## In-Ga-Zn oxide (amorphous, 5:1:6 metal atomic ratio), O atom (bonded to 1 In, 1 Ga and 1 Zn; 3.05 Å from the defect) at an O vacancy holding one H (charge +1; as H on metal; the missing O was bonded to 2 In and 2 Zn; nearest metals Zn at 1.9 Å, In at 2.0 Å, In at 2.2 Å, Zn at 2.4 Å and Zn at 3.0 Å)
r2SCAN meta-GGA results
remark: such values missed their lab check; a learned potential made the glass; the sign means little, as η is near 1
¹⁷O NMR quadrupolar coupling parameter C_Q: 3.69 MHz
quadrupole asymmetry parameter η: 0.99

## Fe on W's site beside an adatom of H in free-standing monolayer 2H-WSe2
HSE06 hybrid DFT results
remark: the same atoms are lower as another defect; such sites, shapes and spins missed their lab check
q_Bader(Fe), charge state -1: 0.99 e
nearest-neighbour H–Se distance in charge state -1: 1.49 Å
Δz of H above the outermost atomic plane (q = -1): 1.15 Å
q_Bader(H), charge state -1: -0.09 e
μ_spin, net, at charge -2: 5 μ_B
nearest-neighbour Fe–Se distance in charge state -2: 2.47 Å

## the gas-phase dissociative ionization e⁻ + ScCl2(NCO) → ScCl(NCO) + Cl⁺ + 2 e⁻
PBE0-D3(BJ)//ωB97X-D3(BJ) results
remark: not checked against measurements
reaction threshold energy from thermochemistry at 0 K: 18.20 eV

## H-doped asymmetric (10 6̄ 4̄ 1)/(8 6̄ 2̄ 9̄) grain boundary (70°) in hcp Ru, lowest arrangement found, 3.97 solute atoms per nm²
RPBE results
remark: not checked against measurements
segregation energy from its most stable site in bulk Ru, mean per solute atom (negative if bound): -0.33 eV

## SiO₂ (amorphous, OH surface density 4.1/nm²), etch step (*O)2SiF2 + PF3(g) → (*O)SiF3 + *OPF2 (PF3 breaking the Si-O back bond; once the site has reacted with 1 HF), at the Si that starts bonded to F at 1.57, F at 1.58, O at 1.60 and O at 1.61 Å, whose 1.61 Å bond breaks, 1.45 nm² cell
r2SCAN+rVV10 results
remark: one patch of a glass that a learned potential made; one site of one small amorphous model; the surface is metastable, as it has a lower form
Si-F distance at the transition state (a bond that the reaction forms): 1.68 Å
O-P distance at the transition state (a bond that the reaction forms): 2.07 Å
fluorine–phosphorus separation in the transition state for the bond that breaks: 2.32 Å
silicon–oxygen separation in the transition state for the bond that breaks: 1.80 Å

## a vacancy of Se in free-standing monolayer 1T-ZrSe2
rev-vdW-DF2 results
remark: a shallow level, mostly set by the cell's size; depends on the cell's size; such values missed their lab check
E(+2/+1) - E_VBM: 0.06 eV
E_CBM - E(+2/+1): 0.40 eV
(+2/+1) charge transition level relative to the vacuum level: -5.70 eV
E(+1/0) - E_VBM: 0.31 eV
E_CBM - E(+1/0): 0.15 eV
(+1/0) charge transition level relative to the vacuum level: -5.45 eV

## EI fragmentation YCl₂(NCO) + e⁻ → [NCO]⁺ + YCl₂ + 2e⁻ (gas phase)
CCSD(T)//ωB97X-D3(BJ) results
remark: not checked against measurements
reaction threshold energy from thermochemistry at 0 K: 17.04 eV

## (Ca, Zr)-codoped w-AlN with Ca on 12.5% and Zr on 12.5% of cation sites, stress-free, one quasi-random Al36Ca6Zr6N48 cell
r2SCAN+rVV10 results
remark: this method missed its lab check
electromechanical coupling coefficient k_t²: 13.3 %

## gaseous VCl3(OEt)⁻, anion of: trichloro(ethoxo)vanadium
ωB97M-V//ωB97X-D3(BJ) results
GS spin multiplicity: 3

## amorphous In-Ga oxide (In:Ga = 1:2), O vacancy holding one H (charge 0; as H on metal; the missing O was bonded to 2 In and 1 Ga; nearest metals Ga at 1.8 Å, In at 2.2 Å, In at 2.3 Å, Ga at 3.0 Å and Ga at 3.4 Å)
HSE06 on r2SCAN geometries results
remark: not checked against measurements; a learned potential made the glass; this form is never the stable one in HSE06
overall ESR hyperfine broadening from In, Ga and H nuclei (standard deviation σ): 797.7 mT
rms width of the whole ESR spectrum from In, Ga and H hyperfine coupling with the dominant nucleus omitted: 13.0 mT
spin participation number divided by the number of atoms in the cell (N ≈ 180): 0.017

## niobium–osmium neutral-atom pair in isolation, lowest electronic state found, spin-unrestricted
scalar-relativistic PBE0 results
remark: unlike r2SCAN's
difference between the numbers of majority- and minority-spin electrons at 0.8 Å: 1

## reaction Ti(CH3CH(CH3)O)3(NH3)* → Ti(CH3CH(CH3)O)2(NH3)* + CH3CH(CH3)O* on N/Ti-terminated TiN(100)
RPBE//rev-vdW-DF2 results
barrier height from the adsorbed reactant to the transition state: 1.23 eV

## gaseous AlHMe2, name: hydridodimethylaluminium (DMAH)
ωB97M-V//ωB97X-D3(BJ) results
C 2p AO contribution to the ionized MO (vertical ionization): 78 %
Al 3p AO contribution to the ionized MO (vertical ionization): 9 %
H 1s AO contribution to the ionized MO (vertical ionization): 6 %
C 2s AO contribution to the ionized MO (vertical ionization): 4 %
root-mean-square radius of the orbital emptied on vertical ionisation: 1.9 Å

## reaction Cu(dmap)2* → Cu(CH3N(CH3)CH2C(CH3)O)(dmap)* + H* on Cu(111), dmap: 1-dimethylamino-2-propoxide
r2SCAN+rVV10//rev-vdW-DF2 results
remark: the same calculation in rev-vdW-DF2 missed its lab check
barrier height from the adsorbed reactant to the transition state: 0.78 eV
saddle-point energy with respect to the gaseous reactant: -1.86 eV

## a-InGaZnO₄ model prepared by cooling at 3 K/ps, O atom (neighbours Ga at 1.94 Å (which has 5 O), Zn at 2.01 Å (4 O), In at 2.06 Å (4 O); 2.79 Å from the defect) at an O vacancy (charge 0; the missing O was bonded to 1 Ga and 2 Zn; nearest metals Ga at 1.4 Å, Zn at 1.8 Å, Zn at 1.9 Å, Ga at 2.9 Å and Ga at 3.0 Å), 1 eV broadening, energy scale calibrated to ZnO's measured peak
r2SCAN with half a core hole results
remark: not checked against measurements; a learned potential made the glass
O K-edge XANES peak height (absolute cross section, peak 1 of 2): 0.81 Mb
O K-edge XANES peak height (absolute cross section, 2nd of 2 peaks): 1.10 Mb

## bulk FE-Hf₀.₅Zr₀.₅O₂ (Pca21), ordered alloy, at +1% biaxial strain in its (001) plane
r2SCAN+rVV10 results
remark: not checked against measurements
edge a of its 12-atom cell: 5.298 Å
edge b of its 12-atom cell: 5.085 Å
edge c of its 12-atom cell: 5.026 Å